Simulation summary

## PH adsorbed on the Rh(100) surface
rev-vdW-DF2 results
minimum adsorbate–surface P–Rh distance: 2.31 angstrom
internal P-H bond length of the adsorbate: 1.43 angstrom